Simulation summary

Crystal; Space group; Case; Method; Remark; Result
Co2WSi2; Fmmm; -; DFT (LDA); -; cell volume per atom 11.9 Å³/atom
AlGa2BAs4; No. 8; -; r2SCAN+D4; -; "calculated maximum bandgap in the neighbourhood of the Fermi energy 0.812 eV; calculated electronic gap between occupied and empty levels 0.812 eV"
PdAu4Ag4; I4/mmm; (001) surface, 6.0 Å film; hybrid DFT (HSE06); doubtful: the k-mesh, or the interpolation on it, may be too coarse; density of states within about 0.2 eV of the Fermi energy 0.276 states/eV per atom
Fe2ThGe2; No. 139; In at the Ge position, substitution level 1/10; DFT (r2SCAN); -; density of states within about 0.4 eV of the Fermi energy 0.726 states/eV per atom
CaRu2C2; I4/mmm; (100) surface, 7.5 Å film; DFT (PBEsol); -; electron work function 4.49 eV
NbTi5Si6; Immm; As substituting for Si (site 1 of 3), 1 in 12; DFT (PBEsol); -; density of states within about 0.4 eV of the Fermi energy 0.608 states/eV per atom
(11-20)-oriented CuAuBa2 surface; No. 160; film 9.1 angstroms in thickness; DFT (r2SCAN); -; "mean nearest-neighbor separation 2.935 Å; slab thickness between the outermost nuclei 6.869 Å; smallest interatomic separation 2.588 Å"
LiHfPtAl; F-43m; neutral Pt vacancy, 32-atom cell, from the pure elements; hybrid DFT (HSE06); doubtful: it includes the strain energy of another functional's geometry; defect formation energy 5.91 eV